Simulation summary

α-cristobalite SiO2(101) with 4.9 single silanols per nm², band of the Si-O stretch of OH bonded to Si (mixed with the motion of the slab's own bonds; 5 modes per cell) at the reacting site after the step O-SiMe3* + Si2Cl6 → O-Si(SiCl3)Cl2* + SiMe3Cl (earlier: SiMe3(NMe2) binds at O-H and loses NMe2 as HNMe2; SiCl3 = trichlorosilyl), 1.6 nm² cell
functional: r²SCAN+rVV10
remark: the product may have lower forms
average length of the stretching bonds: 1.622 angstrom
Cartesian IFC between the bonded atoms in the bond direction: 27.7 eV/Å²
proportion of the band due to the named motion: 71 %